DFT results

1. orthorhombic AuCoPd<sub>4</sub> (space group Pmmm, #47): DFT (r2SCAN) permittivity at 633 nm (ε1) -14, permittivity at 633 nm (ε2) 21
2. tetragonal AlCoFeS<sub>4</sub> (space group P4<sub>1</sub>22, #91): DFT (r2SCAN) energy above hull 15 meV/atom, cohesive energy 4.33 eV/atom, density 3.85 g/cm³
3. orthorhombic O<sub>2</sub>Rb<sub>3</sub>S<sub>2</sub>V (space group Fmm2, #42): r2SCAN+rVV10 nearest neighbours (V–O) 1.67 Å, nearest neighbours (V–S) 2.21 Å, nearest neighbours (Rb–O) 2.86 Å
4. rhombohedral CaGeO<sub>12</sub>S<sub>3</sub> (space group R3c, #161): r2SCAN shifted to the HSE06 gap refractive index at long wavelengths 1.60, electronic permittivity 2.57, refractive index at 589 nm 1.62, birefringence at long wavelengths 0.000, birefringence at 589 nm 0.000, Abbe number 66
5. monoclinic BIrPt (space group P2<sub>1</sub>/m, #11): DFT (r2SCAN) formation energy -0.21 eV/atom
6. monoclinic AgGe<sub>2</sub>MgO<sub>6</sub> (space group C2/c, #15): DFT (r2SCAN) distance to the next valence band of its spin 0.00 eV
7. tetragonal Al<sub>5</sub>Mn<sub>2</sub>Ta (space group I4/mmm, #139): r2SCAN with spin–orbit coupling spin magnetisation 0.51 T
8. monoclinic Cl<sub>2</sub>F<sub>2</sub>NiTl<sub>2</sub> (space group C2/m, #12): r2SCAN+U+rVV10 shifted to the HSE06 gap onset of direct absorption at 1 per μm 4.29 eV, computed onset above band gap 0.24 eV, onset of direct absorption at 10 per μm 4.71 eV, direct absorption at 589 nm 0.00 per μm, efficiency of an ideal solar cell 0.5 μm thick by direct absorption 0.0 %